crystal  symmetry  theory  result
KNaBi2Cl8  P2/m  r²SCAN+rVV10  DOS effective mass md* of the conduction band 2.2 m₀; electron effective density of states (Nc) at 300 K 8.1e+19 cm⁻³; energy separation between the two lowest conduction bands 1.45 eV; hole mass 1.6 m₀; mdh* 2.4 m₀; valence-band effective DOS at 300 K 9.2e+19 cm⁻³
TaNbSe  P4/nmm  r²SCAN+rVV10  DOS(EF) 0.57 per eV per atom